We ran r²SCAN on the (11$\bar{2}$0) surface plane of Ti$_2$RhNiSb$_2$ (R3m, rhombohedral) (10.5 Å film) (remark: doubtful) and found that its work function is 4.27 eV.
We ran GGA-PBEsol on the (001) surface plane of FeCoNi$_3$ (Cmcm, orthorhombic) (13.9 Å film) and found that its work function is 4.83 eV.
When the (010) surface plane of Ag$_2$AsS$_3$ (Imm2, orthorhombic) (22.8 Å film) is calculated with GGA-PBEsol, the work function is 5.47 eV.
We ran HSEsol on the (001) surface plane of Sc$_2$BiO (P4/nmm, tetragonal) (8.3 Å film) and found that its work function is 3.11 eV.